compound & system & method & remark & segregation energy from a substitutional site in bulk Al (negative if bound) (most stable site) [eV] \\
\hline
Ti in the symmetric tilt Σ3(112)/[1-10] GB of fcc Al & Γ = 1/0.78 atoms/nm² & DFT (r2SCAN) & this method missed its lab check; may depend on the cell's size & -0.19 \\